{"formula": "orthorhombic silicon(IV) selenide", "case": "neutral selenium-on-silicon antisite (SeSi), supercell of 36 atoms, under silicon-rich conditions", "xc": "SevenNet-l3i5+D3(BJ) (machine-learned potential)", "remark": "doubtful", "energy of formation [eV]": 2.88}
{"formula": "cubic In4AsP3", "sg": "P-43m, No. 215", "case": "neutral phosphorus-site vacancy (VP), 32-atom host supercell, chemical potentials taken from the elemental phases", "xc": "PBE", "energy of formation [eV]": 2.45}